DFT results

- ordered K0.5Li0.5TlO (No. 8): r²SCAN Li-site bond length averaged over the 3 nearest neighbours 2.016 Å